TaN [P-6m2], Ir migration by the vacancy mechanism, on Ta's site, paired with a vacancy of Ta | r2SCAN (remark: not checked against measurements; activation energies built on it missed their lab check) | Em in the (001) plane 3.91 eV | Em (3D), upper bound 4.84 eV | E_saddle,max (solute hops) − E_min (solute–vacancy pair) 3.59 eV
hydroxylated m-HfO2(001) at a bridging OH coverage of 7.6 nm⁻², F atom (bonded to Hf of the surface) of reacted ClF3 (split into ClF2 (on Hf and O) and F (on Hf)), coverage 0.95 per nm² | PBEsol ΔSCF on r²SCAN+rVV10 geometries (remark: its lab check passed, but had no case like this; other products may be lower) | F 1s core ionization energy (relative to the vacuum level of the surface with no adsorbate, calibrated using one experimental peak) 688.70 eV